Calculated properties

At the DFT-r2SCAN level, Zr4Au2In5 [#10] shows a per-atom electron population of the occupied In(5p) states of 2.2 and a centroid of the occupied In 5p PDOS (EF = 0) of -2.92 eV.

According to DFT-r2SCAN, MgNiAl [#62] has a 450 nm reflectance of 54 %, a 550 nm reflectance of 62 %, a 633 nm reflectance of 65 % and a 650 nm reflectance of 65 %.